First-principles data

The Si–Ga complex (Si_{Al}–Ga_{Al}) in alpha-Al2O3 in R-3c (charge 0, spin 1/2, about C3 symmetry, nucleus: O with 4 Al at 1.82 to 2.02 Å, 4.17 Å from the atom with the most spin, mean of 3 alike) was studied in hybrid DFT (HSE06) (remark: this charge is never the stable one; the sign means little, as η is near 1), where its oxygen-17 quadrupole coupling constant (QCC) equals 2.19 MHz and its asymmetry of the EFG tensor equals 0.91. Ti on Mg's site in MgO in Fm-3m (charge 0, spin 1, about C2h symmetry, nucleus: O with 5 Mg at 2.03 to 2.10 Å and 1 Ti at 2.19 Å, 2.19 Å from the atom with the most spin, mean of 2 alike) was studied in r²SCAN on HSE06 geometries, where its oxygen-17 quadrupole coupling constant (QCC) equals -0.20 MHz and its net spin within the atom's Voronoi cell equals 0.059 electrons.